DFT results

| Formula | Symmetry | Theory | Remark | Mixing energy relative to SrBiO<sub>2</sub>Br and SrBiO<sub>2</sub>Cl in the Cmcm structure [meV per atom] |
|---|---|---|---|---|
| Sr<sub>2</sub>Bi<sub>2</sub>O<sub>4</sub>BrCl | Amm2, #38 | PBEsol | doubtful: it includes the strain energy of another functional's geometry | 2.049 |